First-principles data

compound, symmetry, case, theory, result
Al3C4Zr2, P6_3/mmc, shear strain of +3% between the [0001] and [11-20] directions, PET-MAD-S 1.6 (machine-learned potential), E_strain 5.479 meV per atom; shear stress 4.846 GPa
AlGaN3Y, Cm, +3% [100] uniaxial strain, MACE-MPA-0 (machine-learned potential), E_strain 5.900 meV per atom; uniaxial stress σ (positive in tension) 4.842 GPa